Calculated properties

Crystal & System & Functional & Remark & Result \\
\hline
Mn in place of Ga or In at the interface of In0.25Ga0.75As on GaAs(001) & 1.56×10¹⁴ per cm² & HSE06 & - & E(Ga site, bulk GaAs) − E(main interface site) 0.21 eV; substitutional impurity energy on the gallium site in the second atomic plane of In0.25Ga0.75As, referenced to the principal interface site 0.00 eV; E(Ga site, bulk In0.25Ga0.75As) − E(main interface site) -0.03 eV \\
Hf3Rh5 on GaN(0001) & - & r2SCAN & - & energy per unit interface area 1.69 J/m2 \\
Zr3Si2 on c-BN(001) & - & r2SCAN with HSE06 band edges & this method failed its lab check & electron injection barrier 3.01 eV; hole injection barrier 2.77 eV \\
Ga in place of Si at the interface of SiO2 on Si(110), abrupt model & 1.59×10¹⁴ per cm² & r2SCAN & an idealized interface; this method failed its lab check & E_seg (from bulk Si) -0.06 eV \\
F-43m AlAs(110) grown on F-43m SiGe(110), lattice match 2 & - & r2SCAN+rVV10 & - & interface separation work (W_sep) 1.67 J/m2; minimum distance across the interface 2.41 Å; potential step due to the interface dipole -0.36 eV \\
LaAl0.25Sc0.75O3/K0.5Ag0.5TaO3 on LaAl0.25Sc0.75O3(001) & - & a dielectric-dependent hybrid + SOC & this method failed a lab check: barrier for electrons & conduction band discontinuity ΔE_c (positive if higher in K0.5Ag0.5TaO3) -2.452 eV \\
Pt(111) on Li2SiO3(100) (lithium metasilicate structure) & - & r2SCAN+rVV10 with HSE06 band edges & - & electron injection barrier 4.50 eV \\
Imma Zn2SnO4(101) [spinel (111)] grown on P6_3/mmc K3Sb(10-10) & - & r2SCAN+rVV10 & - & interface separation energy 1.32 J/m2; minimum interfacial distance 2.49 Å; interfacial dipole shift 1.67 eV \\
Pm-3m NiAl(111) grown on P-3m1 La2O2S(0001) & - & r2SCAN+rVV10 & this method failed a lab check: work of separation & interface separation energy 2.48 J/m2 \\
Cmcm FeAl6(001) grown on R-3m NaN3(11-20) & - & r2SCAN+rVV10 & - & minimum interfacial distance 1.93 Å; interfacial dipole shift 1.65 eV \\
Pt3Sn(111) on Si3N4(10−10) (β-silicon nitride structure) & - & r2SCAN+rVV10 & this method failed its lab check & work of interfacial separation per unit area 2.33 J/m2; work of adhesion (capped at twice the metal surface energy) 2.33 J/m2; wetting angle 69 deg \\
Ni2Ge on a ZnSe(110) substrate & - & r2SCAN & - & energy per unit interface area 1.23 J/m2 \\
I-4 Cu2ZnSnSe4(100) covered by Cmcm ZrSi(010) & - & r2SCAN+rVV10 with HSE06 band edges & this method failed a lab check: a barrier's change between two metals on one substrate & electron injection barrier 0.12 eV; hole injection barrier 0.65 eV \\
interface between BLaO3 and 4H-SiC & - & dielectric-dependent PBE0 & a learned potential made the glass & calculated energy gap of the insulator 6.772 eV \\
Pt/Al2O3 stack & - & r2SCAN & a learned potential made the glass; this method failed a lab check: effective work function on HfO₂ & effective workfunction Φ_eff 5.492 eV \\
NiZn on AlGaN2(0001) & - & r2SCAN with HSE06 band edges & this method failed its lab check & electron injection barrier 1.62 eV; hole injection barrier 2.57 eV \\
Fm-3m Na2O(111) covered by R-3m Bi(0001) & - & r2SCAN+rVV10 with HSE06 band edges & this method failed a lab check: a barrier's change between two metals on one substrate & electron injection barrier 2.57 eV; hole injection barrier 1.02 eV \\
α-FeSi2 on an InGaP2(110) substrate & - & r2SCAN & - & energy per unit interface area 1.60 J/m2 \\
P-3m1 AgScSe2(10-14) on P4/nmm AgLaOS(103) & - & r2SCAN+rVV10 & - & interface separation energy 1.32 J/m2; minimum interfacial distance 1.96 Å; interfacial dipole shift 1.12 eV \\
Ga_Si at the CoSi2/Si(001) interface with 0.5 ML Co & 1.69×10¹⁴ cm⁻² & HSE06 & an idealized interface; the same calculation in r2SCAN failed its lab check & Φ_Bn 0.87 eV; hole Schottky barrier height 0.29 eV \\
P3_121 AlAsO4(01-12) grown on I4/mmm Sr4As2O(001) & - & r2SCAN+rVV10 & - & interface separation energy 1.48 J/m2; minimum interfacial distance 1.95 Å; interfacial dipole shift 2.78 eV \\
C2/m Sb2AsS2(20-1) grown on Pnnm FeAs2(001) & - & r2SCAN+rVV10 & - & interface separation energy 1.00 J/m2; minimum interfacial distance 2.31 Å; interfacial dipole shift -0.25 eV \\
Si0.875Ge0.125/Si heterojunction on a (110) Si substrate & - & HSE06 + SOC & - & conduction band discontinuity ΔE_c (positive if higher in Si) -0.032 eV; valence band discontinuity ΔE_v (positive if higher in Si0.875Ge0.125) 0.139 eV; calculated band gap of Si0.875Ge0.125 1.016 eV; calculated band gap of Si 1.123 eV \\
Os(0001) on β-silicon nitride-structured Si3N4(10−10) & - & r2SCAN+rVV10 & - & interfacial spacing d 2.01 Å \\